{"compound": "tetragonal Cu2InBS4", "space_group": "I-4", "method": "r2SCAN, without spin-orbit coupling, over all directions", "electron effective mass m* [mₑ]": 0.25}
{"compound": "monoclinic TiSeBr(10-2) slab", "space_group": "P21/m", "method": "r2SCAN+rVV10", "E_surf [J/m2]": 0.3}
{"compound": "monoclinic Zr3Sn4Sb2(201) slab", "space_group": "C2", "system": "slab: large", "method": "RPBE", "*OH adsorption energy ΔE from RPBE [eV]": -1.30}
{"compound": "monoclinic Cs2TeO2F4", "space_group": "C2/m", "method": "DFT-HSE06", "computed minimum direct band gap [eV]": 5.21}
{"compound": "cubic MgCd3Se4", "space_group": "P-43m", "system": "neutral vacant Cd site (VCd)", "method": "r2SCAN+rVV10", "ΔM_tot per vacancy [Bohr magnetons]": 0.00}
{"compound": "triclinic CuZn3InS5", "space_group": "P1", "method": "DFT-HSE06", "computed electronic band gap [eV]": 2.2}
{"compound": "cubic Ca2TiO4", "space_group": "Fd-3m", "method": "DFT-r2SCAN", "formation energy from the elements [eV/atom]": -3.3}
{"compound": "monoclinic Ba2Ti13O22(010) slab", "space_group": "Cc", "method": "r2SCAN+U", "NH3 adsorption energy (ΔE_ads) at a cationic metal or metalloid center [eV]": -1.35}
{"compound": "chalcopyrite MgGeAs2", "method": "DFT-HSE06", "computed minimum direct band gap [eV]": 1.51}
{"compound": "tetragonal Li4HfTe4", "space_group": "I-42m", "method": "r2SCAN+rVV10", "formation energy from the elements [eV/atom]": -1.0}
{"compound": "orthorhombic BiInTe", "space_group": "Pnma", "method": "DFT-HSE06", "valence band complexity factor Nv*K* from HSE06": 2.7, "mh* in the lightest direction (HSE06) [mₑ]": 0.26, "largest principal hole effective mass (HSE06) [mₑ]": 3.54, "minimum same-k energy spacing between the topmost valence band and the next near the valence band maximum in HSE06 [eV]": 0.23, "assured hole Fermi surface complexity factor (HSE06)": 2.7, "assured hole density-of-states effective mass (HSE06) [mₑ]": 0.84}
{"compound": "orthorhombic Ca2RuSi2", "space_group": "Immm", "method": "DFT-r2SCAN", "modulus of rigidity [GPa]": 50, "elastic modulus [GPa]": 125}